| crystal | symmetry | case | method | lowest optical phonon at the zone centre (negative if imaginary) [cm⁻¹] |
|---|---|---|---|---|
| C8H18N2Te4 | #12 | pressure: 2 GPa | HSE06+D3(BJ) | -66.66 |